orthorhombic Cu<sub>5</sub>Pd<sub>4</sub> (space group Immm) by MEAM (force field) (remark: without LO-TO splitting) → highest phonon wavenumber at q = 0 (without LO–TO splitting) 205 cm^-1